DFT results

1. α-cristobalite SiO2(101) slab bearing 4.9 single silanols (≡Si-OH) per square nanometer of surface, band of the S-H stretch of SH bonded to Hf (one mode per cell) at the reacting site after the step O-HfBr3* + H2S → O-HfBr2(SH)* + HBr (earlier: HfBr4 binds at O-H and loses Br as HBr), 1.6 nm² cell: GGA-PBEsol (remark: such values missed their lab check in r2SCAN+rVV10; the product may have lower forms) harmonic vibrational wavenumber ν̃ 2577 1/cm